At the DFT-r2SCAN level, Na3ScU2N6 (C2/m) shows an electron m* (∥ c) of 4.8 mₑ, an effective mass of electrons normal to the (100) plane of 8.9 mₑ and an electron effective mass along [010] of 11 mₑ.